C₂₀H₁₆Cl₄Cu₄P₄ [No. 2] was studied in HSE06+D3(BJ), where its V/N equals 12.3 Å^3/atom.
Within PET-MAD-S 1.6 (machine-learned potential), Cu₂B₂S₃Se [No. 7] (+3% uniaxial strain along [100]) is found to have a V/N of 15.0 Å^3/atom.